Calculations on SrPtO3 in P63/mmc with HSE yield a density of 7.820 g/cm³, a mean distance to the nearest neighbour of 2.153 Å, a lattice constant a of 5.438 Å, a lattice constant c of 5.484 Å and a mean distance from the Pt site to its 6 nearest neighbours of 2.011 Å.
Calculations on Tl2GaAl2N5 in I-4m2, #119 with r²SCAN yield a density of 7.624 g/cm³, a mean distance to the nearest neighbour of 2.010 Å, a lattice constant a of 3.308 Å, a lattice constant c of 23.98 Å and a mean distance from the Tl site to its 4 nearest neighbours of 2.221 Å.
With r²SCAN, we obtain for SnHg4S2Te3 in I4mm, #107 a density of 8.495 g/cm³, a mean distance to the nearest neighbour of 2.745 Å, a lattice constant a of 4.256 Å, a lattice constant c of 29.52 Å and a mean distance from the Hg site to its first shell of neighbours of 2.997 Å.
Calculations on CrNb4 in C2/m, #12 with r²SCAN yield a density of 8.409 g/cm³, a mean distance to the nearest neighbour of 2.687 Å, a lattice constant a of 13.06 Å, a lattice constant b of 4.413 Å, a lattice constant c of 2.937 Å and a β of the conventional cell of 98.79 °.